Simulation summary

crystal; space group; case; method; remark; result; experiment
tetragonal Al2GeS; No. 122; -; DFT-r2SCAN; -; "G 38 GPa; elastic modulus 97 GPa"; -
monoclinic Ba2CaCoV2F14; No. 15; -; Boltzmann equation in r2SCAN+U; without scattering by spins; "ratio of the largest to the smallest principal lattice thermal conductivity at room temperature in r2SCAN with a Hubbard U correction 1.35; lowest directional κ_L at room temperature (r²SCAN+U) 1.07 W/m-K; r2SCAN+U BTE lattice thermal conductivity κ_lat at room temperature, averaged over x, y and z 1.26 W/m-K"; -
hexagonal PrPdSn; No. 189; -; DFT-r2SCAN; -; heat of formation -0.95 eV atom⁻¹; -
tetragonal Sc4AgCd3; No. 123; -; DFT-r2SCAN; -; "crystal density 6.08 g/cm3; decomposition energy ΔE_d (compound minus competing phases) 2 meV per atom; cohesion energy 3.08 eV atom⁻¹; DOS at E_F 0.79 per eV per atom"; -
RhTe6Br3; R-3c; -; r2SCAN+rVV10; -; "lattice contribution to the thermal conductivity along a at room temperature (Boltzmann transport, r2SCAN functional) 0.47 W/m-K; lattice thermal cond. κ_latt ∥ b (T = 300 K, r2SCAN, Boltzmann eq.) 0.47 W/m-K; lattice thermal conductivity along [001] at room temperature obtained by solving the BTE with r2SCAN force constants 2.00 W/m-K; phonon mean-free-path at a normalised accumulated thermal conductivity of 0.5 at room temperature (Peierls–Boltzmann equation, r²SCAN) 12.8 nm; κ_L (avg., isotopically pure, 300 K, r2SCAN-BTE) 0.99 W/m-K; 4-phonon to total scattering rate ratio for heat-carrying modes (phonon BTE, r2SCAN, 300 K) 18.0 %"; -
orthorhombic Au2SiO3; No. 63; -; DFT-r2SCAN; -; atomic volume 15.1 Å3/atom; -
ScHf5Si4; P4/m; (310) surface; DFT-r2SCAN; -; E_surf 2.06 J m-2; -
orthorhombic YTaB4; No. 55; -; DFT-r2SCAN; -; heat of formation -0.69 eV atom⁻¹; -
hexagonal MoN; No. 194; -; DFT-r2SCAN; -; heat of formation -0.51 eV atom⁻¹; MoN (phase not stated): formation enthalpy -17 kcal/mol, or -0.369 eV/atom
Sr2Rh6P5; I4/mmm; -; DFT-r2SCAN; -; heat of formation -1.01 eV atom⁻¹; -
tetragonal Na5Nd4Si4O16F; No. 82; -; r2SCAN+rVV10; 4f moments left out; magnetic moment 0.00 Bohr magnetons per atom; -
BaSrInSbO6; F-43m; -; DFT-r2SCAN; -; heat of formation -2.39 eV atom⁻¹; -
tetragonal GeNbO4; No. 141; -; DFT-r2SCAN; -; "G 75 GPa; elastic modulus 201 GPa"; -
tetragonal SmZnAsO; No. 129; -; DFT-r2SCAN; -; heat of formation -2.03 eV atom⁻¹; -
Li2Ni3AlO6; C2; -; HSE06, on the structure from r2SCAN+U; -; high-frequency relative permittivity 4.73; -
monoclinic TiTaMo; No. 12; -; r2SCAN+rVV10; -; "crystal density 10.85 g/cm3; decomposition energy ΔE_d (compound minus competing phases) 10 meV per atom; cohesion energy 6.54 eV atom⁻¹; DOS at E_F 0.90 per eV per atom"; -